Calculated properties

TaNb₂Mo₃ (P4/mmm), lattice fixed to that of TaW₂Mo₃ / r2SCAN / phonon-limited resistivity at 300 K: 4 μΩ cm
Pt₂Au (P-3m1) / PBEsol / phonon-limited resistivity at 300 K: 9 μΩ cm